Computed values

monoclinic Mg₄In₄Ga [Cm] by MACE-MPA-0 (machine-learned potential) -> Hill-averaged shear modulus GH 8.71 GPa, Young's modulus (Voigt–Reuss–Hill average) 24.33 GPa, highest phonon frequency at q = 0 for the cell used in the calculation 189.4 cm^-1, Poisson's ratio from the Hill-averaged bulk and shear moduli 0.397, polycrystalline longitudinal elastic wave velocity vl 3.209 km/s, transverse acoustic velocity vT in polycrystalline form 1.328 km/s
Y2AuIn8 [P4/mmm], neutral Y interstitial, 33-atom cell, from the pure elements by PET-OMAD-S (machine-learned potential) -> energy of formation -0.24 eV
rhombohedral YTi₂Ni₉ [R3̄m] by HISS -> density of electronic states g(E) within roughly 0.4 eV on either side of the Fermi level 0.590 states/eV per atom
orthorhombic Nb₃AsP₂ (010) [Fdd2], 7.1 Å thick film by r²SCAN (remark: doubtful: the gap is so narrow that the bands may be crossed or inverted) -> computed minimum vertical band gap 0.040 eV
α-SrGeP₂O₈, neutral hydrogen interstitial defect (Hᵢ), 48-atom host supercell, chemical potentials taken from the elemental phases by vdW-DF (remark: doubtful: it includes the strain energy of another functional's geometry) -> energy of formation 1.64 eV
hexagonal Ti₆FeIn₂ [P6̄2m], neutral titanium self-interstitial (Tiᵢ), 27-atom host supercell, chemical potentials taken from the elemental phases by r²SCAN -> energy of formation 2.48 eV
triclinic Sr₄Te₃Se₅ [P1] by MACE-MPA-0 (machine-learned potential) -> heat of formation -1.25 eV/atom
ilmenite-type CdSnO₃, phosphorus substitutional on tin (PSn), substitution level 1/8 by PET-OMat-S (machine-learned potential) -> substitution energy 0.02 eV
YCuIn5 [P4/mmm], neutral Y interstitial, 28-atom cell, from the pure elements by N12 (remark: doubtful: it includes the strain energy of another functional's geometry) -> energy of formation -1.11 eV
rhombohedral RuRh₄ [R3̄m] by PET-OMat-S (machine-learned potential) -> heat of formation 0.01 eV/atom
orthorhombic Ta₅Co (010) [Cmmm], 19.9 Å thick film by PET-OMat-S (machine-learned potential) -> surface energy σ 2.51 J m⁻²
hexagonal CrNi₅ [P6̄2m] by MEAM (force field) -> V/N 11.1 Å³/atom
MgZrRuRh [F-43m] by SevenNet-0 (machine-learned potential) -> polycrystalline longitudinal elastic wave velocity vl 5.113 km/s, transverse acoustic velocity vT in polycrystalline form 2.220 km/s, elastic Debye temperature θD 293.4 K
ZrAsS [C2/m], neutral Zr vacancy, 30-atom cell by HISS -> density of electronic states g(E) within roughly 0.4 eV on either side of the Fermi level 0.156 states/eV per atom
delafossite AgAlO2 [R-3m], Nb substituting for Al, 1 in 13 by HSE (remark: doubtful: it includes the strain energy of another functional's geometry) -> substitution energy 3.50 eV
rhombohedral PbSnO₃ (112̄0) [R3̄c], 8.7 Å thick film by PET-MAD-S 1.6 (machine-learned potential) -> surface energy σ 1.18 J m⁻²